When perovskite CaSnO3 (stress-free, space group Pnma, pseudocubic axes a ≤ b ≤ c, single domain at 0 K and fixed strain) is calculated with r2SCAN+rVV10 with PBEsol's Born charges and ε∞ (remark: not checked against measurements), the a-axis large-signal dielectric constant κ for a ±1 MV/cm field swing is 20.3, the polarization change ΔP along a under an applied field of 1 MV/cm is 1.71 μC/cm² and the energy storage density at 1 MV/cm along the a axis is 0.85 J/cm³.

When SrTiO₃ (perovskite, 4 f.u. cell, 1 Ba in place of Sr) ((110) film at -2% biaxial strain, space group Pmm2, pseudocubic axes a ≤ b, single domain at 0 K and fixed strain) is calculated with GGA-PBEsol (remark: the same calculation in r2SCAN+rVV10 missed its lab check; functionals disagree on how polar it is; for one orientation of the dopants; seems to include a switch that may be irreversible; the cell is polar, so this may be a frozen ferroelectric's response; omits the quantum motion that keeps real SrTiO3 non-polar), the ΔD/(ε_0 ΔE) normal to the film between E = ±1 MV/cm is 361, the induced polarization along the film normal at E = 1 MV/cm (stiffer bias polarity) is 8.48 μC/cm² and the electrostatic energy density stored at 1 MV/cm in the dielectrically stiffer direction along the film normal is 4.12 J/cm³.